Q: What does HSE06 give for NaLiBe2Sb2 [P4mm]?
A: The ΔH_mix relative to NaBeSb (P4/nmm) and LiBeSb (P4/nmm) is 16.71 meV atom⁻¹.

Task: estimate the HSE06 result for Ba3CoC4 [P-1].
Answer: mean density of states in a window of roughly ±0.4 eV centred on EF 0.282 states/eV per atom

Task: estimate the PBEsol result for a neutral Cu vacancy in NiCuAl [I4mm] (27-atom cell, chemical potentials of the pure elements).
Answer: ΔEf 0.85 eV

Q: What does OFR2 give for Rb2NaLaF6 [I4/m]?
A: The calculated band-gap energy is 6.48 eV.

Task: estimate the r2SCAN result for a neutral Sn antisite on the vanadium site in VSnS4 [Imma] (36-atom supercell).
Answer: average outward relaxation of the first-neighbor shell around the defect 0.144 Å and maximum atomic displacement in the host lattice 0.377 Å

Task: estimate the r2SCAN result for Ga incorporated on the Sn sublattice in SnGeSi2O8 [P2/m] (1 of 4 replaced).
Answer: lattice parameter a 4.370 Å, lattice parameter b 2.835 Å, lattice parameter c 8.787 Å, avg. dopant–NN distance (6 neighbors) 1.959 Å and change in cell volume per atom -1.104 %

Task: estimate the r2SCAN result for Ta3Nb3W [Cm].
Answer: E_form -0.01 eV per atom

Task: estimate the r2SCAN+SOC result for Hf incorporated on the Zr sublattice (14-fold site) in Zr5Si3 [Fmmm] (1 of 20 replaced).
Answer: mean density of states in a window of roughly ±0.4 eV centred on EF 0.904 states/eV per atom

Task: estimate the WC result for a (100) film of BaAuSn (about 10 Å thick (on the ordered crystal's own axes), with Pb for the outermost Sn) (remark: doubtful).
Answer: E_vac − EF 3.15 eV

Task: estimate the r2SCAN result for a neutral Cl vacancy (next to 2 Mg and 1 Mn) in MgMn2Cl6 [C2/m] (36-atom cell) (remark: not the ground state).
Answer: largest atomic spin magnetic moment 4.562 μB

Q: What does HSE06 give for the (11-20) surface plane of KNaCd2Sb2 [P-3m1] (film thickness 9.6 Å)?
A: The EA is 2.91 eV.

Task: estimate the r2SCAN+D3(BJ)-ATM+SOC result for LuTeH [P-6m2] (remark: doubtful).
Answer: electron effective mass m* 0.29 m_0